First-principles data

monoclinic ordered InTe0.25Se0.25S0.5 (Cm), 2D slab, 2-layer; PBE0@PBE; calculated bandgap 2.37 eV
monoclinic ordered Sn0.25Ge0.75Se (Pm), neutral missing selenium atom (site 4 of 4), cell size N_atoms = 32; GLLB-SC; calculated maximum gap around the Fermi energy 0.927 eV; calculated energy gap between occupied and unoccupied states 0.927 eV
Cd2HgS2Se (Cm), (010) surface, 4.1 Å film; DFT-PBE; electron affinity χ 3.75 eV
rhombohedral Sr2OS(11-20) surface (R-3m), thickness t = 4.0 Å; DFT (LDA); ionisation energy 3.97 eV
monoclinic AlGaBP3 (Pm); PW91 (remark: doubtful: it includes the strain energy of another functional's geometry); formation energy -0.31 eV/atom
monoclinic TiMoGe2Si2(100) surface (C2), thickness t = 8.4 Å; MACE-MPA-0 (machine-learned potential); surface energy 1.54 J/m^2
BaTiO3 (Pm-3m), V substituting for Ti, 25% V; PBE+U; net magnetic moment of the simulation cell (spin only) 1 μ_B; largest local magnetic moment (spin contribution) 0.802 μ_B
Si2N2O, (110) film, about 9 Å thick, with As for the outermost N; DFT-PBE; calculated lowest direct bandgap 1.492 eV
monoclinic tantalum tungsten molybdenum silicide TaW2MoSi8 (P2/m), neutral interstitial boron, 24-atom supercell, elemental reference states; MACE-MPA-0 (machine-learned potential); defect formation enthalpy ΔH_f 1.52 eV
YScInN3 (P3m1); DFT-PBE; a-axis length 3.357 Å; lattice parameter c 8.047 Å; D_calc 6.145 g/cm^3; mean nearest-neighbour (NN) spacing 2.331 Å; min. internuclear distance 2.273 Å
ScAlO3 perovskite(001) surface, thickness t = 9.9 Å; rigid-ion Morse (force field); surface energy 2.28 J/m^2
trigonal intermetallic Ag2CuIn (P3m1); PET-OMAD-S (machine-learned potential); Voigt–Reuss–Hill shear modulus 26.42 GPa; Hill-averaged Young's modulus 72.82 GPa; C11 129.7 GPa; C12 82.91 GPa; C13 79.79 GPa; C33 152.3 GPa
tetragonal ordered Mg0.5Cd0.5GeP2 (I-4); PET-MAD-S 1.6 (machine-learned potential); transverse acoustic velocity v_T in polycrystalline form 2.973 km/s; Debye temperature Θ_D from the average sound velocity 350.7 K
Co2HfSi2 (I4/mmm), (100) surface, 3.7 Å film; DFT-PBEsol; density of states within about 0.2 eV of the Fermi energy 0.836 states/eV per atom
intermetallic NbZn3, (111) surface slab, thickness t ≈ 9 Å; DFT (LDA); WF 4.01 eV
orthorhombic lutetium lanthanum telluride LuLaTe6 (Amm2), 2D slab, 2-layer; PBE+D3(BJ) (remark: doubtful); WF 4.88 eV
corundum-type V2O3 (R-3c); WC; calculated bandgap 0.00 eV; vs experiment: V2O3 (phase not stated): band gap = 0.66 eV (low-temperature insulating phase)
hexagonal BN (P-6m2), 2D slab, 1-layer; rev-vdW-DF2; ionisation energy 5.97 eV
trigonal intermetallic Pt2Al3(10-10) surface (P-3m1), thickness t = 3.6 Å; rSCAN; density of states within about 0.2 eV of the Fermi energy 0.557 states/eV per atom
monoclinic ordered In0.25Ga0.25Al0.5P (Pm), neutral antisite aluminum on the indium sublattice, 32-atom supercell, elemental reference states; MACE-MPA-0 (machine-learned potential); defect formation enthalpy ΔH_f -0.86 eV
rhombohedral ordered Na0.75Li0.25I (R-3m); WC (remark: doubtful: it includes the strain energy of another functional's geometry); formation energy -1.49 eV/atom
CoFe, (010) film, about 12 Å thick ({110} on the underlying cubic axes), with Mn for the outermost Fe; DFT-PBEsol; mean nearest-neighbour (NN) spacing 2.385 Å; z_max − z_min of the atomic positions 10.26 Å; d_NN between a substituted site and the rest of the film 2.426 Å
Mg2SnS3 (Immm); optB86b-vdW (remark: doubtful: it includes the strain energy of another functional's geometry); formation energy -1.21 eV/atom
Zn4Se3S (Cm); SevenNet-0 (machine-learned potential); alloy formation enthalpy from the P63mc parent compounds ZnSe and ZnS 8.480 meV per atom
CdZnO2 (P3m1); revPBE; calculated energy gap between occupied and unoccupied states 0.000 eV
Pd5Cu2 (C2/m); DFT (LDA); density of states within about 0.2 eV of the Fermi energy 1.156 states/eV per atom
trigonal ordered Ta0.5Nb0.5N (P3m1); DFT-PBE; density of states within about 0.4 eV of the Fermi energy 0.188 states/eV per atom
ReSTe (F-43m), (001) surface, 10.0 Å film; DFT-PBE; WF 4.40 eV
CuPt-ordered Ga0.5Al0.5As, aluminum-site indium, 1 out of 7; PW91 (remark: doubtful: it includes the strain energy of another functional's geometry); substitution energy 0.68 eV
Ca3MgF8 (Pm-3m); DFT-PBE; D_calc 3.140 g/cm^3; mean nearest-neighbour (NN) spacing 2.280 Å; a-axis length 5.393 Å; average distance between Ca and its 8 nearest neighbours 2.364 Å; average distance between Mg and its 8 nearest neighbours 2.252 Å
3R-MoS2 (R3m), sheet, 1 layer; r2SCAN+rVV10; cleavage energy E_cl 0.36 J/m^2
C4Si (R-3m), neutral C-on-Si antisite, 70-atom cell, C-rich; DFT-r2SCAN; defect formation enthalpy ΔH_f 1.81 eV